Computed values

Task: estimate the G0W0 from r2SCAN, with spin-orbit coupling where it matters, at 300 K result for MgGa2Se2S2 in #166 (start: r²SCAN, carriers: electrons).
Answer: density-of-states mass of the electrons by G0W0 0.19 mₑ

Q: What does G0W0 from r2SCAN, with spin-orbit coupling where it matters, at 300 K give for ordered CdTe0.2Se0.8 in #156?
A: The density-of-states mass of the electrons by G0W0 is 0.12 mₑ.